{"formula": "hexagonal BaCaAs₂", "sg": "P6̄m2", "xc": "PET-OMat-S+D3(BJ) (machine-learned potential)", "remark": "without LO-TO splitting", "top zone-centre optical mode [cm⁻¹]": 208}
{"formula": "tetragonal TaMo₈", "sg": "I4/mmm", "xc": "DFT (PBEsol)", "remark": "without LO-TO splitting", "top zone-centre optical mode [cm⁻¹]": 275}
{"formula": "monoclinic In₂Al₃P₅", "sg": "C2", "xc": "MACE-MPA-0 (machine-learned potential)", "remark": "without LO-TO splitting", "top zone-centre optical mode [cm⁻¹]": 413}
{"formula": "tetragonal Rb₂TiCl₄Br₂", "sg": "I4/mmm", "xc": "DFT (PBEsol)", "remark": "without LO-TO splitting", "top zone-centre optical mode [cm⁻¹]": 332}